Computed values

Crystal & Space group & Theory & Electron mean free path λ at 300 K (r2SCAN, with any SOC correction) [nm] & ρph(300 K) [μΩ cm] \\
\hline
Zr3AlN & Cmcm & phonons alone in r2SCAN, at 300 K & 5.1 & 31.80 \\